Simulation summary

PBEsol on r2SCAN geometries gives Mg diffusion by exchange with a vacancy in AuAl2 (Fm-3m, #225) (substitutional on the Al site, paired with V_Al) (remark: the same calculation in r2SCAN missed its lab check) an activation energy of diffusion at a fixed vacancy concentration of 0.95 eV.

ωB97M-V/SMD//B3LYP-D4 predicts that the earliest intermediate in the cleavage of the Si-Ge bond joining SiH2(OH) to GeH3 (a SiGe cluster model) by aqueous OH⁻ accompanied by N(CH3)4⁺ (3 further explicit waters, etchant at 1 mol/L, its parts already together, associative path; at this point: adduct) has a WBI(Si–Ge_leaving) of 0.62, an intrinsic atomic orbital (IAO) charge on the Si center of 1.12 e and an IAO charge on the leaving Ge of -0.11 e.

HSE06-D3(BJ)//r2SCAN+rVV10 predicts that the etch step (*O)2Si(OH)2 + H2O(g) + H2O(g) → (*O)Si(OH)3 + *OH + H2O(g) (H2O breaking the Si-O back bond, with a second H2O as the proton's relay; once the site has reacted with 1 H2O) on amorphous Si2N2O surface with 1.7 NH2/nm², 3.4 OH/nm² and 3.4 NH/nm² (reaction site: Si, initial bonds to O: 1.61, 1.62, 1.64 and 1.65 Å, bond broken: 1.65 Å, cell area: 1.18 nm²) (remark: r2SCAN+rVV10 missed its lab check on barriers; a higher saddle may lie on the way; its edge-sharing tetrahedra may be unusually reactive; one patch of a glass that a learned potential made; one site of one small amorphous model; the reference surface relaxed to a lower form; the surface is metastable, as it has a lower form) has an activation barrier relative to the adsorbed reactants of 1.42 eV, a ΔETS vs. isolated reactants of 0.08 eV and an Ea,rev (from adsorbed products) of 1.22 eV.

r2SCAN+rVV10 predicts that the band of the bend of OH bonded to two Hf (the 2nd highest in wavenumber of 3 such; one mode per cell) at the reacting site after the step O-H* + HfCl4 → O-HfCl3* + HCl on hydroxylated m-HfO2(-111) (2.3 terminal OH and 2.3 μ-OH per nm²) (supercell cross-section 1.3 nm²) (remark: not checked against measurements; the product may have lower forms) has a surface-normal component of the infrared intensity per cell of 18 km/mol.

transition-state theory with Eckart tunneling on PW6B95-D3(BJ)//ωB97X-D3(BJ) predicts that the homogeneous gas-phase protolytic reaction between PtF6 and H2O2 producing Pt(OOH)F5 and HF (remark: the same calculation in ωB97M-V missed its lab check on rates; in ωB97M-V at 300 °C it's limited by collisions, so only an upper bound; overstated, as the saddle lies below the reactants; strong spin-orbit coupling is left out) has a log₁₀ of the second-order rate constant (cm³ molecule⁻¹ s⁻¹) in the infinite-pressure limit at 100 °C of -9.4, a log₁₀ of the second-order rate constant (cm³ molecule⁻¹ s⁻¹) in the infinite-pressure limit at 200 °C of -9.3, a log₁₀ of the second-order rate constant (cm³ molecule⁻¹ s⁻¹) in the infinite-pressure limit at 300 °C of -9.3 and a log₁₀ of the second-order rate constant (cm³ molecule⁻¹ s⁻¹) in the infinite-pressure limit at 400 °C of -9.3.

r²SCAN gives an O atom (bonded to 3 Ga; 3.96 Å from the defect) at interstitial H (charge +1; as a hydroxyl; nearest metals Ga at 2.3 Å, Zn at 2.5 Å, In at 2.6 Å, Ga at 3.0 Å and In at 3.2 Å) in amorphous In-Ga-Zn-O (In:Ga:Zn = 2:3:1) (remark: not checked against measurements; a learned potential made the glass; without the cell's charged background, about 0.2 eV higher per unit of positive charge; with the core hole its sign may differ) an initial-state contribution to the O 1s binding energy shift from the average over O atoms in the defect-free film of 0.91 eV and an O 1s binding energy shift in the initial-state approximation, relative to the same atom without the defect of 0.46 eV.

LAK on r2SCAN geometries predicts that a Zn atom (bonded to 4 O; 3.65 Å from the defect) at an O vacancy holding one H (charge +1; as H on metal; the missing O was bonded to 3 Ga; nearest metals Ga at 1.8 Å, Ga at 2.3 Å, Ga at 3.1 Å, Zn at 3.1 Å and Ga at 3.5 Å) in amorphous GaZnO_x (Ga/Zn = 5/1) (remark: such values missed their lab check; a learned potential made the glass) has a ⁶⁷Zn quadrupolar coupling constant C_Q of 30.6 MHz.

r2SCAN+rVV10 predicts that a shorted parallel-plate capacitor made of (0001)-oriented WZ Zn0.67Mg0.33O and (001)-oriented, nickel-terminated NiAl electrodes (8 cation planes thick, ordered alloy with zigzag chains of the rarer cation, CsCl-type NiAl strained to fit the film, abrupt single-domain model, at the interface that the polarization points away from) (remark: not checked against measurements) has a surface density of contacts between the film's Mg and the electrode's Ni of 7.3 per nm², a minimum distance between Mg in the film and Ni in the electrode of 2.79 Å and an average length of interfacial contacts between Mg atoms of the film and Ni atoms of the electrode of 2.96 Å.